trigonal MgZn5S3Se3 (space group P3m1), neutral Zn vacancy (site 4 of 5), 36-atom host supercell
functional: PBE+D3
remark: doubtful: the moment doesn't fit the electron count, so bands are partly filled on this k-mesh
computed width of the largest electronic gap close to E_F: 1.626 eV
computed gap between the highest occupied and lowest unoccupied levels: 0.000 eV

(0 0 1) rock-salt HfN surface, 9.1 Å thick film
functional: DFT-PBE
work function φ: 2.29 eV
measured: HfN (Fm-3m): work function = 3.7 eV

hexagonal LiRuN (space group P63mc), Os replacing Ru, biaxially strained by +1.6% in the ordered crystal's own (0001) plane, 1 out of 8
functional: PBE0@PBE
remark: doubtful: the step to a band edge, which was taken from another method's bands, may not hold here
computed width of the largest electronic gap close to E_F: 1.383 eV
computed gap between the highest occupied and lowest unoccupied levels: 1.383 eV

LaAgSb2 (space group P4/nmm)
functional: PET-OMAD-S (machine-learned potential)
V/N: 25.5 Å³/atom

(0 0 1) monoclinic CoNiSi4 surface (space group C2/m), 6.4 Å thick film
functional: DFT (LDA)
work function φ: 5.09 eV

(1 0 0) monoclinic TiVGeSi3 surface (space group C2), 4.1 Å thick film
functional: DFT-PBE
work function φ: 4.19 eV

(1 1 0) orthorhombic Rb2Se3 surface (space group Cmc21), 12.5 Å thick film
functional: PBE+D3
remark: doubtful: it includes the strain energy of another functional's geometry
E_surf: 0.36 J/m^2

Mo2SSe3 (space group P21/m), sheet, 2 layers
functional: optB86b-vdW
E_vac − E_CBM: 4.42 eV

L12 Pt3Ni (space group Pm-3m)
functional: DFT (LDA)
remark: not the ground state
D(E) averaged from about 0.2 eV below to about 0.2 eV above E_F: 1.695 states/eV per atom
mean Fermi speed: 2.831 10⁵ m/s
spin polarization near the Fermi level: -43.72 %
maximum site-projected spin moment: 0.739 Bohr magnetons

orthorhombic TlInBi2 (space group Pmma)
functional: SevenNet-0 (machine-learned potential)
remark: without LO-TO splitting
highest optical phonon frequency at Γ: 72 cm^-1

Ge6Se7S5 (space group P1)
functional: DFT-r2SCAN
remark: doubtful: it includes the strain energy of another functional's geometry
mixing enthalpy with respect to Fdd2 GeSe2 and Fdd2 GeS2: 2.163 meV per atom

trigonal InGaNSb (space group P3m1)
functional: PET-OMat-S (machine-learned potential)
bulk modulus B_0: 63 GPa

tetragonal CaCo2P2 (space group I4/mmm), neutral Ca vacancy, 25-atom host supercell
functional: DFT-r2SCAN
average outward movement of the atoms coordinating the defect site: -0.004 Å
maximum displacement of a host atom from its unrelaxed position: 0.027 Å

Co, thin (10-10)-oriented layer, ~11 Å thick, outermost Co replaced by Ru
functional: DFT-PBE
D(E) averaged from about 0.2 eV below to about 0.2 eV above E_F: 1.174 states/eV per atom
spin polarization near the Fermi level: -26.95 %
maximum site-projected spin moment: 1.703 Bohr magnetons

cubic Li3SbTe4 (space group P-43m), neutral Te antisite on the Sb site, 32-atom host supercell
functional: PBE+D3(BJ)
net spin magnetic moment per cell: 0.999 Bohr magnetons
maximum site-projected spin moment: 0.245 Bohr magnetons

CoFe, thin (010)-oriented layer, film thickness ~8 Å, {110}-oriented with respect to the parent cubic axes
functional: DFT-PBEsol
net spin moment: 2.25 μB per atom

Hf2ZrSe3S2Te, sheet
functional: DFT-r2SCAN
E_vac − E_CBM: 5.00 eV

rhombohedral PdCuSi2Ge2 (space group R3m), In replacing Si (10-fold site), on 1 of 8 sublattice sites
functional: DFT-PBE
substitution energy: -0.24 eV

triclinic Ti2NbSnS8 (space group P-1)
functional: rev-vdW-DF2
V/N: 20.5 Å³/atom

Nb2WMoS8 (space group Pmm2), Fe substituting for Mo, 1 in 4
functional: PBE+D3(BJ)
remark: doubtful
substitution energy: 1.16 eV

Ge6S3Se2Te (space group P3m1)
functional: DFT-PBE
remark: doubtful: it includes the strain energy of another functional's geometry
E_form: -0.19 eV atom⁻¹

tetragonal Al5P2As3 (space group I-4m2)
functional: DFT-PBEsol
bulk modulus B_0: 78 GPa

Sn3GeO8 (space group Immm), neutral Sn vacancy (site 1 of 2), 24-atom cell, from the pure elements
functional: rSCAN
remark: doubtful: it includes the strain energy of another functional's geometry
defect formation energy: 13.03 eV

rhombohedral Mn2SbPSe6 (space group R3)
functional: rVV10
V/N: 24.3 Å³/atom

(0 1 0) monoclinic BiSbSeTe2 surface (space group Cm), 6.4 Å thick film
functional: PBE+D3
E_vac − E_CBM: 4.16 eV

InGaAsP (space group P3m1), (11-20) surface, 6.2 Å film
functional: DFT-PBEsol
ionization energy: 5.37 eV

MnP-type PdGe
functional: DFT-PBE
D(E) averaged from about 0.4 eV below to about 0.4 eV above E_F: 0.287 states/eV per atom

(1 1 0) β-Y2Si2O7 surface (space group C2/m), 10.8 Å thick film
functional: DFT-PBE
E_vac − E_CBM: 2.10 eV

trigonal Co2NiSi6 (space group P-3m1)
functional: DFT-r2SCAN
D(E) averaged from about 0.4 eV below to about 0.4 eV above E_F: 0.215 states/eV per atom

SrAuSi3 (space group I4mm), (100) surface, 8.9 Å film
functional: DFT-r2SCAN
remark: doubtful
D(E) averaged from about 0.2 eV below to about 0.2 eV above E_F: 0.218 states/eV per atom

monoclinic Rb2N2O3SeS2 (space group Pm)
functional: AM05
m_e*: 1.25 m0

NaSnP (space group P63mc), neutral Sn-on-Na antisite, 24-atom cell, from the pure elements
functional: LAK
remark: doubtful: it includes the strain energy of another functional's geometry
defect formation energy: 2.52 eV